DFT results

interstitial O near the interface of SiO2 on Si(001) (model 3), 2.4 Å into the amorphous SiO2 from interface 1, bonded to 2 Si at charge 0, bonded to 2 Si at charge -2 by TASK (remark: one site in one model; one charge is only metastable; the defect moves or rebonds away from this site; its depth differs with its charge; the same calculation in HSE06 missed its lab check) -> 0/-1 trap level above the silicon valence band edge -0.04 eV
V_N–O complex near the Si(001)/Si3N4 interface, at a depth of 0.3 Å in amorphous Si3N4 from interface 1 by r²SCAN (remark: one site in one model; one charge is only metastable; the glass itself may hold the carrier; the defect moves or rebonds away from this site; includes a wider rearrangement of the stack; its depth differs with its charge; the same calculation in HSE06 missed its lab check) -> +1/0 trap level above the silicon valence band edge 1.36 eV
O vacancy near the interface of ZrO2/SiO2 on Si(001), a-SiO2, 2.7 Å from interface 3, the 2nd SiO2/ZrO2 interface, 1 Si + 1 Zr nearest neighbours by HISS (remark: one site in one model; includes a wider rearrangement of the stack; the same calculation in HSE06 missed its lab check) -> +2/+1 trap level above the silicon valence band edge 0.39 eV
V_O+Cl near the interface of the HfO2/SiO2/Si(001) stack, a-SiO2, 0.1 Å from interface 1 = upper Si(001) surface in contact with SiO2 by HSE (remark: one site in one model; one charge is only metastable; the passivant doesn't stay bonded at the defect; its rebonding leaves an atom further out short of a bond; its depth differs with its charge; this method missed its lab check) -> 0/-1 trap level above the silicon valence band edge -1.49 eV
an N vacancy near the interface of Si2N2O on Si(001), 0.2 Å into the Si from interface 1 by r²SCAN (remark: one site in one model; the same calculation in HSE06 missed its lab check) -> 0/-1 trap level above the silicon valence band edge 0.53 eV
near-interface Si vacancy in HfO2/Si(001), 4.6 Å into the Si from interface 2, the lower (001) face of Si against HfO2, at a site bonded to 4 Si by r²SCAN (remark: one site in one model; one charge is only metastable; the same calculation in HSE06 missed its lab check) -> +2/+1 trap level above the silicon valence band edge -0.26 eV, +2/0 trap level above the silicon valence band edge -0.24 eV, +1/0 trap level above the silicon valence band edge -0.23 eV
Si on Hf's site near the interface of Hf0.5Zr0.5O2/SiO2 on Si(001), in amorphous Hf0.5Zr0.5O2, 0.9 Å from the first SiO2/Hf0.5Zr0.5O2 interface (interface 2), site coordinated by 6 O by HSE (remark: one site in one model; one charge is only metastable; the glass itself may hold the carrier; not converged with the cell's size; this method missed its lab check) -> 0/-1 trap level above the silicon valence band edge 2.10 eV, E_CBM(Si) − ε(0/-1) -0.98 eV, Fermi level above the amorphous SiO2 VBM at which charge states 0 and -1 have equal formation energy 5.58 eV, trap depth below the conduction band of amorphous SiO2, 0/-1 transition 1.90 eV, Fermi level above the amorphous Hf0.5Zr0.5O2 VBM at which charge states 0 and -1 have equal formation energy 5.22 eV, trap depth below the conduction band of amorphous Hf0.5Zr0.5O2, 0/-1 transition 0.09 eV
P on Si's site with added H near the interface of Si4O5N2 on Si(001), 7.7 Å into the Si from interface 1 by HISS (remark: one site in one model; a metastable level in HSE06; its depth differs with its charge; the same calculation in HSE06 missed its lab check) -> +2/+1 trap level above the silicon valence band edge 0.64 eV, +1/0 trap level above the silicon valence band edge 0.31 eV
an O vacancy with added Cl near the interface of Al2O3 on Si(001), 0.2 Å into the amorphous Al2O3 from interface 1, the upper (001) face of Si against Al2O3 by TASK (remark: one site in one model; one charge is only metastable; the same calculation in HSE06 missed its lab check) -> +1/0 trap level above the silicon valence band edge 1.17 eV